Simulation summary

formula  case  theory  remark  average QTAIM atomic charge of Li [e]  average QTAIM atomic charge of Hf [e]  average QTAIM atomic charge of Zr [e]  average QTAIM atomic charge of O [e]
tetragonal (P42/nmc) Hf0.5Zr0.5O2:Li with Li at a cation-site fraction of 6.25% and compensating V_O at an O-site fraction of 4.69%  zero pressure, one Hf15Zr15Li2O61 SQS  r²SCAN+rVV10  the tetragonal cell is distorted, and is tetragonal only on average; nearer to cubic than to tetragonal  0.91  2.73  2.69  -1.36